Simulation summary

Compound, Method, Remark, "Reaction energy E_rxn, non-interacting separate adsorbates [eV]"
the reaction Ti(cyclo[CCHCHCHCH])(CH3)2(Cp)* → Ti(CH3)2(Cp)* + cyclo[CCHCHCHCH]* on Si/Ti-terminated C54-TiSi2(131) (axes a < b < c), r2SCAN+rVV10//rev-vdW-DF2, "this method puts whole depositions too far uphill; an adsorbate's ring lies on the surface, and has nearly left its metal", -2.14